1. Sn3GeSi2 (Cm, #8): HSE06 DOS within ~0.4 eV of E_F 0.029 states/eV per atom
2. Ru5TaSi4 (P4/mmm, #123): HISS computed band gap 0.00 eV
3. Mg3Y3Zn2Al (P-62m), (10-10) surface, 19.7 Å film: r2SCAN+SOC (remark: doubtful: it includes the strain energy of another functional's geometry) surface energy 1.32 J/m²
4. GaCuBr4 (C2, #5): PBEsol unit-cell edge length a 8.123 Å, unit-cell parameter b 10.51 Å, lattice parameter c 5.745 Å, density ρ 4.336 g/cm³, mean nearest-neighbour distance 2.367 Å, mean separation ⟨d⟩ between gallium and its 4 closest neighbors 2.358 Å
5. In3Pt2 (P-3m1, #164), (10-10)-oriented surface, 7.9 Å thick film: PBEsol vacuum work function 4.50 eV
6. Hf4S4SeTe3 (P3m1, #156), P_S center (site 2 of 4), substituted fraction x = 1/12: HSE06+D3(BJ) substitution energy E_sub 2.53 eV
7. ZnNiRh4 (C2/m, #12): r²SCAN unit-cell edge length a 4.581 Å, unit-cell parameter b 7.907 Å, lattice parameter c 4.584 Å, density ρ 11.27 g/cm³, mean nearest-neighbour distance 2.627 Å, conventional unit-cell parameter β 108.1 deg
8. SrNiCu2Ga4 (R-3m), (10-10) surface, 3.6 Å film: r²SCAN DOS within ~0.2 eV of E_F 0.431 states/eV per atom
9. HgGeS (P3m1), (11-20) surface, 8.9 Å film: r²SCAN conduction band minimum below the vacuum level 4.36 eV
10. SnGe4Se2Te3 (R3m, #160): HSE12 computed E_g^dir 0.675 eV, directional harmonic mean hole mass ⟨1/m_h*⟩⁻¹ 0.407 m_e
11. AlMo4GeC2 (P-6m2, #187): PBEsol DOS within ~0.4 eV of E_F 0.589 states/eV per atom
12. CsBr (P63/mmc): HSE12 computed band gap 5.44 eV; vs experiment: CsBr (CsCl type, Pm-3m): band gap = 7.3 eV (mostly low-temperature values)
13. AlRh2Mg (P4/mmm, #123), neutral Mg_Al center, 32-site supercell: v2-sregTM DOS within ~0.4 eV of E_F 0.340 states/eV per atom
14. Al5PSb4 (I-4, #82), (100)-oriented surface, 4.7 Å thick film: HSE06 (remark: doubtful: it includes the strain energy of another functional's geometry) surface energy 0.93 J/m²
15. W6Nb5MoPt4 (I-42m): PBEsol computed band gap 0.00 eV
16. stannite Cu2HgGeS4 (I-42m), B substituting for Hg, 1 in 4: r²SCAN unit-cell edge length a 5.404 Å, lattice parameter c 10.48 Å, mean distance between the dopant and its 4 nearest neighbours 1.982 Å, change in cell volume per atom -3.938 %
17. AlMnTe4 (P2/m, #10), nanosheet, 2 layers thick: r2SCAN+rVV10 vacuum work function 5.37 eV
18. orthorhombic TiBaO3, Cd_Ti center, substituted fraction x = 1/8: HSEsol (remark: doubtful: the moment doesn't fit the electron count, so bands are partly filled on this k-mesh) computed widest band gap in the vicinity of the Fermi level 3.204 eV, computed energy gap between occupied and unoccupied states 0.000 eV, total magnetization of the cell 1.5 μ_B, largest local magnetic moment (spin contribution) 0.117 μ_B; vs experiment: TiBaO3 (P4mm): band gap = 3.2 eV (undoped)
19. LiN3 (R-3m, #166), (11-20)-oriented surface, 8.1 Å thick film: PBEsol ionization potential (IP) 5.92 eV
20. YPdZnGe2 (I-4m2), Sb substituting for Ge, 1 in 10: HSE06 (remark: doubtful) substitution energy E_sub 0.52 eV
21. 1T-VBr2, nanosheet, 2 layers thick: r2SCAN+D3(BJ) (remark: not the ground state) conduction band minimum below the vacuum level 3.01 eV
22. Hf4GeC2Bi (P-6m2, #187), neutral N_i center, 32-site supercell: r²SCAN DOS within ~0.4 eV of E_F 0.350 states/eV per atom
23. GeSe2 (I-42d), Zn substituting for Ge, 1 in 10: PBEsol (remark: doubtful: the moment doesn't fit the electron count, so bands are partly filled on this k-mesh) computed widest band gap in the vicinity of the Fermi level 0.912 eV, computed energy gap between occupied and unoccupied states 0.000 eV; vs experiment: undoped GeSe2 (amorphous): optical gap = 2.2 eV (optical absorption)
24. SnPd2Y (P6_3/mmc, #194), (10-10)-oriented surface, 7.8 Å thick film: HSE06 computed band gap 0.00 eV; vs experiment: bulk SnPd2Y (phase not stated): band gap = 0 eV (a metal, no gap)